Simulation summary

Formula	Space group	Method	Remark	Energy relative to the composition-weighted average of FeCo$_2$Ni and FePt$_2$Ni in their R3m forms [meV per atom]
FeCoPtNi	R3m	revPBE	doubtful: it includes the strain energy of another functional's geometry	37.83